Relaxed structures from a DFT study of a regular Al atom (as a self-trapping site) near the interface of amorphous Al2O3 on amorphous InGa3Zn2O8

They can include metastable forms and reference structures, such as a clean host or a free molecule. Learned potentials proposed many of the starting structures, and made any amorphous part.

A periodic cell (Al52Ga30In10O158Zn20, charge -1, net moment 1 μB), relaxed in r2SCAN:
270
Lattice="11 0 0 0 11 0 0 0 25.3497" pbc="T T T"
Ga 8.36 3.911 0.222
O 7.865 9.376 0.212
O 0.282 9.9 0.269
In 2.501 3.899 0.437
Zn 7.577 0.338 0.721
Zn 3.599 0.674 0.685
O 5.598 7.185 0.713
Ga 9.581 9.088 0.924
Ga 5.532 5.229 0.962
Ga 3.429 7.339 1.004
O 8.941 5.47 1.141
O 5.772 3.191 1.199
O 3.674 5.466 1.151
O 1.507 7.724 1.192
In 10.979 6.186 1.258
O 8.972 2.822 1.596
O 2.98 2.284 1.673
Zn 10.916 2.855 1.698
O 3.287 10.087 1.712
O 0.348 0.974 1.759
Zn 1.43 9.711 1.902
O 8.979 10.556 2.12
O 6.264 0.351 2.169
O 0.79 4.451 2.31
O 9.857 7.798 2.322
Ga 6.027 2.095 2.616
O 5.998 5.506 2.795
Zn 8.29 6.401 2.758
O 3.922 7.811 2.778
O 7.244 8.001 3.076
Ga 10.273 0.372 3.171
Zn 8.706 3.662 3.28
Ga 5.614 7.283 3.336
Ga 3.841 9.85 3.44
Ga 2.813 2.008 3.458
In 7.279 10.015 3.469
O 0.372 9.827 3.6
O 0.939 6.711 3.843
O 4.637 2.535 3.862
O 7.275 2.456 3.925
Zn 4.765 4.573 3.909
Ga 10.7 8.066 3.96
O 2.851 0.332 4.113
Ga 1.259 4.803 4.07
O 9.998 1.886 4.256
O 8.721 5.245 4.289
Zn 2.78 7.131 4.323
O 5.409 9.759 4.387
O 1.744 2.945 4.576
O 3.096 5.213 4.668
O 8.682 10.691 4.899
O 2.947 8.906 5.036
Zn 1.599 10.34 5.134
Ga 8.303 1.531 5.201
O 5.162 7.216 5.162
Ga 5.471 2.447 5.569
O 5.895 4.257 5.614
O 10.035 7.998 5.641
O 0.512 4.707 5.815
Zn 10.697 2.91 5.863
Ga 4.62 8.85 5.974
O 6.643 1.131 6.086
In 7.815 4.996 6.199
Zn 4.81 5.85 6.412
O 8.742 2.877 6.487
In 2.431 3.871 6.54
Zn 10.75 6.33 6.603
O 4.029 2.427 6.736
In 9.129 9.583 6.688
O 0.565 10.291 6.707
O 4.535 10.447 6.992
O 7.089 9.16 7.194
O 0.943 2.468 7.437
Ga 6.318 10.814 7.383
O 9.191 5.741 7.493
O 1.335 7.05 7.495
O 6.325 6.001 7.649
Zn 1.51 0.607 7.751
O 3.649 5.091 7.752
O 4.224 8.043 7.778
Ga 0.859 8.747 7.794
O 8.839 0.264 8.063
Ga 4.433 1.917 8.451
In 8.032 2.232 8.474
O 10.115 8.882 8.501
O 6.121 1.17 8.693
Zn 2.906 6.713 8.701
Ga 3.864 9.781 8.673
In 6.196 7.821 8.768
O 3.137 0.731 8.9
Ga 5.454 4.828 8.948
O 2.041 9.5 8.937
O 7.129 4.002 9.137
Ga 0.367 2.741 9.214
Zn 8.777 5.14 9.259
O 9.646 3.227 9.53
O 5.489 9.697 9.632
O 0.249 0.874 9.711
O 4.507 3.289 9.669
O 1.629 3.959 9.809
Ga 9.592 10.915 9.764
Ga 9.516 7.911 9.941
O 4.868 6.306 9.958
O 7.793 7.31 9.99
Zn 1.898 0.036 10.367
O 10.092 6.236 10.373
Zn 6.302 0.235 10.56
O 8.208 0.984 10.563
O 2.172 6.937 10.65
Ga 3.089 3.349 10.823
O 9.808 9.476 11.014
In 0.787 5.418 11.158
O 2.999 9.83 11.349
O 2.453 1.766 11.54
In 9.129 2.581 11.644
Zn 7.835 6.301 11.736
Ga 4.415 6.387 11.75
Ga 2.209 8.316 11.916
O 10.997 3.52 11.981
O 3.524 4.685 12.045
O 5.324 1.04 12.053
O 8.237 4.464 12.165
O 6.073 6.898 12.414
Zn 3.67 0.207 12.524
O 10.289 1.093 12.844
Ga 1.069 1.577 12.805
Ga 9.857 9.105 12.858
O 3.503 7.486 12.997
O 8.51 7.825 12.986
O 0.645 8.338 13.018
O 0.632 5.647 13.288
Ga 6.187 1.875 13.401
O 1.963 0.091 13.516
Ga 6.745 8.239 13.531
O 8.03 2.124 13.639
O 5.993 3.687 13.677
Al 0.065 4.056 13.689
Al 7.835 4.087 13.842
Zn 4.115 4.151 13.765
O 6.586 10.036 13.775
O 1.296 2.86 14.082
Al 0.722 7.058 14.282
O 9.726 10.024 14.45
Ga 9.458 0.946 14.593
O 9.563 4.035 14.61
O 7.517 5.603 14.802
Al 3.763 7.509 14.827
O 4.226 5.712 15.027
O 5.53 1.365 15.116
O 5.791 7.62 15.095
O 3.391 9.313 15.097
Al 2.029 10.488 15.142
O 2.112 6.798 15.278
O 10.363 7.285 15.347
Al 6.499 10.85 15.306
O 3.318 3.435 15.506
Al 5.899 5.795 15.627
Al 8.799 6.499 15.73
Al 1.485 2.519 15.849
O 8.089 0.375 15.916
O 10.57 1.905 15.91
Al 2.582 5.136 15.889
O 2.332 0.966 16.048
Al 9.984 9.002 15.957
O 0.713 9.668 16.048
O 0.889 4.288 16.132
O 8.3 8.219 16.097
Al 4.825 2.703 16.163
Al 9.885 3.58 16.401
O 5.86 4.129 16.484
O 5.778 9.817 16.514
Al 6.626 8.223 16.737
Al 4.111 9.381 16.733
O 9.048 5.191 16.937
O 8.164 2.878 16.952
O 4.118 7.669 17.017
O 6.738 6.381 17.182
Al 7.382 4.424 17.365
Al 8.055 1.218 17.479
O 2.722 5.323 17.632
O 4.397 1.954 17.663
O 2.964 10.212 17.658
O 1.636 2.538 17.814
Al 1.212 9.633 17.778
Al 2.771 1.037 17.926
O 10.272 9.122 18.107
O 10.391 3.469 18.224
Al 1.262 4.357 18.233
Al 2.961 6.997 18.16
O 1.493 7.968 18.235
O 6.625 0.624 18.331
O 9.449 0.822 18.494
O 6.933 8.552 18.463
O 0.977 0.208 18.603
Al 0.015 1.813 18.558
O 0.204 5.751 18.566
Al 7.337 6.848 18.933
Al 9.558 5.069 18.958
Al 10.842 7.446 18.953
O 7.599 4.788 19.087
O 9.081 6.879 19.095
Al 5.229 1.566 19.213
Al 6.47 10.075 19.387
Al 9.549 10.252 19.351
O 3.495 0.945 19.675
O 4.819 9.362 19.661
O 3.549 6.827 19.794
O 1.946 4.266 20.036
O 6.056 2.921 20.127
O 6.047 6.452 20.089
O 8.053 10.081 20.232
O 0.55 1.895 20.275
Al 1.072 0.152 20.491
Al 6.23 4.71 20.521
O 5.812 0.473 20.626
O 2.194 9.746 20.592
O 9.874 4.711 20.68
O 0.282 7.501 20.674
Al 4.996 7.84 20.652
Al 3.87 10.478 20.683
Al 3.015 5.494 20.796
O 10.527 10.322 20.784
Al 1.392 3.059 21.225
O 4.446 4.603 21.37
Al 6.656 1.83 21.485
Al 0.136 5.833 21.539
Al 1.823 8.153 21.537
O 6.344 8.582 21.625
O 1.896 6.253 21.927
O 3.682 8.222 21.897
Al 7.699 9.575 21.899
O 8.335 2.35 21.972
O 7.269 4.888 22.029
Al 8.955 4.223 22.145
O 2.764 2.458 22.241
O 1.101 0.391 22.287
O 0.506 3.994 22.397
O 4.005 10.944 22.486
Al 10.715 10.175 22.604
Al 4.204 3.408 22.66
O 9.185 9.058 22.727
O 5.701 2.477 22.84
O 9.863 6.043 22.767
O 7.19 0.104 22.855
Al 2.57 0.838 23.049
O 0.903 8.821 23.039
Al 6.647 5.771 23.445
O 5.072 6.386 23.413
Al 8.525 1.365 23.464
Al 4.288 7.91 23.493
Al 5.461 10.807 23.534
Al 9.32 7.475 23.558
O 10.025 0.481 23.877
O 9.32 3.773 23.936
O 7.648 7.113 24.047
Al 0.087 3.975 24.073
O 5.454 9.147 24.154
O 4.089 3.497 24.42
O 2.956 8.014 24.639
O 2.156 0.569 24.704
Al 5.75 2.609 24.766
O 6.686 4.58 24.822
Al 1.128 8.387 24.786
O 5.162 0.878 24.896
O 7.576 1.923 24.863
O 0.963 5.178 24.998
O 10.338 7.705 24.993
O 0.551 2.601 25.085
Al 6.65 8.201 25.077
Al 0.445 0.756 25.237

A periodic cell (Al52Ga30In10O158Zn20, charge -1, net moment 1 μB), relaxed in HSE06:
270
Lattice="11 0 0 0 11 0 0 0 25.3497" pbc="T T T"
Ga 8.37 3.951 0.213
O 7.867 9.365 0.204
O 0.279 9.899 0.259
In 2.521 3.899 0.404
Zn 7.551 0.315 0.704
Zn 3.585 0.684 0.673
O 5.597 7.186 0.669
Ga 5.535 5.237 0.944
Ga 9.58 9.085 0.917
Ga 3.442 7.337 0.976
O 3.679 5.468 1.107
O 8.946 5.506 1.122
O 5.776 3.189 1.186
In 10.98 6.192 1.241
O 1.513 7.718 1.165
O 8.982 2.868 1.578
O 0.332 0.986 1.726
O 2.963 2.304 1.666
Zn 10.929 2.874 1.655
O 3.277 10.114 1.73
Zn 1.429 9.7 1.884
O 8.977 10.548 2.119
O 6.275 0.359 2.179
O 0.751 4.478 2.323
O 9.871 7.805 2.316
Ga 6.039 2.104 2.609
O 3.933 7.817 2.742
O 5.982 5.524 2.772
Zn 8.296 6.415 2.754
Ga 10.275 0.386 3.137
O 7.238 8.012 3.061
Zn 8.71 3.657 3.283
Ga 5.612 7.298 3.328
Ga 3.844 9.88 3.445
Ga 2.822 2.028 3.454
In 7.282 10.016 3.466
O 0.369 9.845 3.586
O 4.648 2.548 3.85
O 7.282 2.455 3.918
Zn 4.773 4.587 3.907
O 0.94 6.736 3.855
Ga 10.701 8.085 3.957
O 2.861 0.359 4.121
Ga 1.258 4.824 4.067
O 9.993 1.867 4.256
O 8.693 5.248 4.283
Zn 2.792 7.142 4.28
O 5.414 9.747 4.373
O 1.754 2.967 4.567
O 3.094 5.225 4.65
O 8.642 10.685 4.922
O 2.956 8.918 5.003
O 5.147 7.216 5.147
Zn 1.598 10.34 5.117
Ga 8.295 1.526 5.2
Ga 5.46 2.459 5.566
O 5.895 4.264 5.611
O 10.029 8.027 5.633
O 0.513 4.716 5.805
Zn 10.688 2.924 5.868
Ga 4.611 8.847 5.959
O 6.627 1.148 6.084
In 7.81 4.987 6.188
Zn 4.81 5.861 6.422
O 8.734 2.869 6.485
In 2.426 3.881 6.523
Zn 10.745 6.347 6.595
O 4.026 2.444 6.737
In 9.114 9.586 6.7
O 0.601 10.3 6.716
O 4.535 10.439 6.98
O 7.089 9.176 7.218
O 0.943 2.497 7.448
Ga 6.307 10.824 7.368
O 9.181 5.73 7.468
O 1.31 7.072 7.512
O 3.625 5.097 7.739
O 6.317 6.003 7.659
Zn 1.501 0.636 7.757
O 4.226 8.042 7.762
Ga 0.857 8.77 7.815
O 8.849 0.272 8.077
Ga 4.43 1.923 8.448
In 8.034 2.23 8.479
O 10.108 8.886 8.503
O 6.116 1.169 8.688
Zn 2.884 6.713 8.7
Ga 3.866 9.778 8.654
In 6.185 7.826 8.77
O 3.14 0.729 8.887
Ga 5.453 4.834 8.957
O 2.059 9.485 8.959
O 7.122 3.995 9.122
Ga 0.364 2.748 9.227
Zn 8.778 5.136 9.236
O 9.642 3.223 9.536
O 5.471 9.693 9.632
O 0.257 0.878 9.71
O 4.485 3.297 9.658
O 1.612 3.962 9.85
Ga 9.595 10.932 9.779
Ga 9.496 7.922 9.94
O 4.862 6.306 9.966
O 7.779 7.317 9.988
Zn 1.919 0.038 10.366
O 10.07 6.246 10.373
Zn 6.294 0.24 10.559
O 8.214 0.997 10.574
O 2.151 6.919 10.674
Ga 3.084 3.354 10.837
O 9.795 9.478 11.019
In 0.749 5.423 11.17
O 2.97 9.822 11.388
O 2.451 1.769 11.557
In 9.128 2.586 11.66
Zn 7.83 6.306 11.748
Ga 4.42 6.379 11.761
Ga 2.205 8.295 11.935
O 10.974 3.536 11.995
O 5.336 1.026 12.08
O 3.564 4.67 12.056
O 8.222 4.455 12.182
O 6.068 6.903 12.427
Zn 3.678 0.187 12.543
Ga 1.086 1.568 12.838
O 10.304 1.11 12.864
Ga 9.855 9.092 12.863
O 3.502 7.47 13.012
O 8.501 7.831 12.992
O 0.637 8.323 13.028
O 0.622 5.641 13.296
Ga 6.2 1.858 13.427
O 1.981 0.099 13.556
O 8.039 2.112 13.647
Ga 6.74 8.234 13.551
O 6.005 3.665 13.713
Al 0.057 4.051 13.7
Zn 4.136 4.151 13.783
O 6.578 10.026 13.806
Al 7.836 4.078 13.859
O 1.295 2.869 14.097
Al 0.717 7.046 14.293
O 9.726 10.022 14.45
Ga 9.46 0.946 14.6
O 9.561 4.031 14.627
O 7.519 5.594 14.822
Al 3.758 7.496 14.845
O 4.231 5.706 15.048
O 5.536 1.355 15.138
O 5.798 7.609 15.114
O 3.392 9.3 15.112
Al 2.038 10.482 15.174
O 2.109 6.777 15.282
Al 6.501 10.84 15.333
O 10.355 7.278 15.352
O 3.326 3.43 15.517
Al 5.903 5.789 15.646
Al 8.794 6.493 15.754
O 8.092 0.373 15.926
O 10.569 1.905 15.916
Al 1.479 2.518 15.864
Al 2.587 5.123 15.903
Al 9.986 8.995 15.947
O 2.326 0.969 16.066
O 8.307 8.216 16.113
O 0.709 9.66 16.056
Al 4.829 2.698 16.18
O 0.894 4.282 16.151
Al 9.884 3.57 16.413
O 5.862 4.125 16.505
O 5.777 9.802 16.534
Al 4.111 9.363 16.747
Al 6.633 8.214 16.752
O 8.167 2.873 16.967
O 9.053 5.182 16.952
O 4.108 7.652 17.018
O 6.752 6.375 17.191
Al 7.388 4.418 17.374
Al 8.058 1.213 17.489
O 2.719 5.315 17.642
O 2.952 10.203 17.646
O 4.399 1.945 17.674
O 1.635 2.533 17.825
Al 1.204 9.624 17.787
Al 2.771 1.03 17.932
O 10.281 9.115 18.121
O 10.395 3.466 18.233
Al 1.256 4.352 18.233
Al 2.954 6.987 18.165
O 1.491 7.961 18.243
O 6.632 0.614 18.339
O 9.459 0.821 18.493
O 6.93 8.534 18.479
O 0.977 0.203 18.607
Al 0.022 1.81 18.562
O 0.204 5.745 18.575
Al 7.341 6.834 18.944
Al 9.561 5.065 18.962
Al 10.841 7.439 18.96
O 7.598 4.784 19.094
O 9.084 6.869 19.098
Al 5.233 1.546 19.218
Al 9.563 10.256 19.348
Al 6.472 10.059 19.404
O 4.809 9.359 19.642
O 3.499 0.926 19.675
O 3.557 6.818 19.792
O 1.948 4.267 20.038
O 6.058 2.907 20.131
O 6.05 6.44 20.098
O 8.067 10.087 20.222
O 0.559 1.891 20.276
Al 1.074 0.148 20.49
Al 6.23 4.697 20.524
O 5.819 0.462 20.628
Al 4.999 7.837 20.636
O 2.186 9.738 20.589
O 9.874 4.707 20.684
O 0.282 7.492 20.677
Al 3.862 10.457 20.68
Al 3.021 5.489 20.795
O 10.53 10.323 20.785
Al 1.398 3.057 21.22
O 4.447 4.588 21.367
Al 6.665 1.818 21.481
Al 0.144 5.824 21.535
Al 1.821 8.147 21.531
O 6.349 8.61 21.576
O 1.904 6.255 21.919
O 3.686 8.234 21.88
Al 7.707 9.583 21.885
O 8.338 2.351 21.971
O 7.269 4.879 22.029
Al 8.954 4.221 22.143
O 2.765 2.451 22.237
O 1.102 0.385 22.283
O 0.518 4 22.389
O 4.003 10.943 22.475
Al 4.213 3.386 22.646
Al 10.717 10.173 22.597
O 9.186 9.059 22.716
O 7.198 0.108 22.841
O 5.705 2.454 22.835
O 9.875 6.038 22.766
Al 2.569 0.832 23.038
O 0.901 8.818 23.031
Al 6.648 5.776 23.433
O 5.083 6.406 23.376
Al 8.526 1.368 23.46
Al 9.331 7.476 23.544
Al 4.294 7.924 23.475
Al 5.465 10.82 23.51
O 10.025 0.48 23.865
O 9.324 3.774 23.929
O 7.655 7.118 24.017
Al 0.089 3.975 24.059
O 5.469 9.156 24.121
O 4.102 3.487 24.403
O 2.965 8.03 24.625
O 2.153 0.566 24.69
Al 5.76 2.594 24.76
O 6.692 4.595 24.818
Al 1.129 8.391 24.775
O 5.162 0.869 24.89
O 7.575 1.909 24.856
O 0.967 5.157 25.004
O 10.342 7.709 24.981
Al 6.654 8.2 25.045
O 0.558 2.598 25.056
Al 0.441 0.756 25.215
